{"formula": "YRhGaSb3", "sg": "P4mm, #99", "xc": "r²SCAN+rVV10", "magnetic moment [μB per atom]": 0.00}
{"formula": "MgFeVO4", "sg": "Imma, #74", "xc": "r²SCAN+U", "magnetic moment [μB per atom]": 0.43}
{"formula": "Li2Ti2VN5", "sg": "P-3m1, #164", "xc": "r2SCAN meta-GGA", "magnetic moment [μB per atom]": 0.00}
{"formula": "Ag2Zn2SiO5", "sg": "Ibam", "xc": "r2SCAN meta-GGA", "magnetic moment [μB per atom]": 0.00}
{"formula": "SrCaAgF5", "sg": "Pna21", "xc": "r2SCAN meta-GGA", "magnetic moment [μB per atom]": 0.00}
{"formula": "SmAgUO5", "sg": "Cc, #9", "xc": "r2SCAN meta-GGA", "remark": "4f moments left out", "magnetic moment [μB per atom]": 0.00}
{"formula": "TaNbOs6", "sg": "P-6m2, #187", "xc": "r2SCAN meta-GGA", "magnetic moment [μB per atom]": 0.00}
{"formula": "strontium chromite (SrCrO3)", "sg": "C2221, #20", "xc": "r²SCAN+U", "magnetic moment [μB per atom]": 0.00}
{"formula": "La2FeS4", "sg": "Pnma", "xc": "r²SCAN+rVV10", "magnetic moment [μB per atom]": 0.00}
{"formula": "Fe4Ge3", "sg": "P-3m1, #164", "xc": "r2SCAN meta-GGA", "remark": "the magnetic order is undecided", "magnetic moment [μB per atom]": 0.64}
{"formula": "InSiPS2", "sg": "P222, #16", "xc": "r2SCAN meta-GGA", "magnetic moment [μB per atom]": 0.00}
{"formula": "Ti3Nb2Mn6Zn", "sg": "P-3m1", "xc": "r2SCAN meta-GGA", "remark": "the magnetic order is undecided", "magnetic moment [μB per atom]": 0.00}
{"formula": "Cu3WO5", "sg": "Pc, #7", "xc": "r²SCAN+U", "magnetic moment [μB per atom]": 0.00}
{"formula": "SrLa2ZnO5", "sg": "I4/mcm, #140", "xc": "r2SCAN meta-GGA", "magnetic moment [μB per atom]": 0.00}
{"formula": "CaMn3Tc4O12", "sg": "Im-3, #204", "xc": "r²SCAN+U", "magnetic moment [μB per atom]": 0.00}
{"formula": "InVO3", "sg": "Pcca, #54", "xc": "r²SCAN+U", "remark": "the magnetic order is undecided", "magnetic moment [μB per atom]": 0.40}
{"formula": "SnGeO4", "sg": "Pbcn, #60", "xc": "r²SCAN+rVV10", "magnetic moment [μB per atom]": 0.00}
{"formula": "B2SeS2", "sg": "P21/c, #14", "xc": "r²SCAN+rVV10", "magnetic moment [μB per atom]": 0.00}
{"formula": "LaY2P3", "sg": "P63/mcm", "xc": "r²SCAN+rVV10", "magnetic moment [μB per atom]": 0.00}
{"formula": "BiCuInSe4", "sg": "R3m, #160", "xc": "r²SCAN+rVV10", "magnetic moment [μB per atom]": 0.00}
{"formula": "Mn2CoSi", "sg": "P4/nmm", "xc": "r2SCAN meta-GGA", "magnetic moment [μB per atom]": 0.31}
{"formula": "In2Si", "sg": "P-3m1, #164", "xc": "r2SCAN meta-GGA", "magnetic moment [μB per atom]": 0.00}
{"formula": "Sr2ZnO2(SeO4)", "sg": "Pc, #7", "xc": "r2SCAN meta-GGA", "magnetic moment [μB per atom]": 0.00}
{"formula": "Rb12AlGe4NbS18", "sg": "Cm, #8", "xc": "r²SCAN+rVV10", "magnetic moment [μB per atom]": 0.00}